DFT results

Within r²SCAN, a Zn atom (neighbours O at 1.90, 1.95 and 2.09 Å; nearest metal Zn at 2.82 Å; 1.38 Å from the defect) at an O vacancy with one H 3.6 Å away (charge 0; as H on metal; the missing O was bonded to 1 Ga and 3 Zn; the metals nearest to the vacant site are Zn at 1.4 Å, Ga at 1.8 Å, Ga at 3.2 Å, Zn at 3.4 Å and Ga at 3.6 Å) in amorphous In-Ga-Zn-O (In:Ga:Zn = 1:3:2) (remark: a learned potential made the glass; this form is never the stable one in HSE06) is found to have a s contribution to the local spin moment in the PAW sphere of 0.034 electrons, a spin-up minus spin-down p occupancy of the atom's PAW sphere of 0.035 electrons and an on-site d spin population (PAW sphere) of 0.009 electrons. Within ωB97M-V/SMD//B3LYP-D4 with no outer waters and a literature proton hydration energy, the aqueous deprotonation with ligand loss [Pd(C3H3O4)(H2O)3]⁺ → [Pd(C3H2O4)(H2O)2] + H2O + H⁺ (ligand, in any protonation state: malonate) (remark: this method missed its lab check; the method's mean absolute error on like measurements is 4.1 log units) is found to have an acid dissociation constant (pKa) at 25 °C of -5.0 and a standard Gibbs free energy change for the reaction at 25 °C of -28.7 kJ/mol.